r2SCAN (VASP, on a learned potential's structure, spin orbit: False) predicts that arsenic migrating across the O–Si(IV)–O unit around site 53 in SiO2 glass (model A, 132° and 145° Si–O–Si bridges) has a defect formation energy relative to the atom in c-Si of 2.35 eV. r2SCAN (CP2K, relaxed, arrangements: 3, cutoff ry: 1600, force limit: 0.015) gives Si diffusion at the +3.2%-strained SiO2/Si(110) interface along the O–Si⁴⁺–O path (model C, hop around site 1, ∠Si–O–Si = 123° and 144°) a defect formation energy relative to the atom in c-Si of 3.33 eV. HSE06 gives O migration along Si⁰–Si²⁺–O at the Si(001)/SiO2 interface (model A, entry 20, Si–Si distance 2.36 Å, Si–O–Si angle 139°) a defect formation energy relative to the atom in c-Si of -0.96 eV.